Within r2SCAN+rVV10 with HSE06 band edges, rock-salt NbN(100) deposited on SrO2(001) (remark: this method failed a lab check: a barrier's change between two metals on one substrate) is found to have an Ec − EF at the interface of 1.99 eV and an EF − Ev at the interface of 2.71 eV.

Within r2SCAN+rVV10, Pnnm CuSe2(101) on P42/mnm GeO2(100) is found to have a minimum interfacial distance of 2.77 Å and an interfacial dipole of -0.659 eV.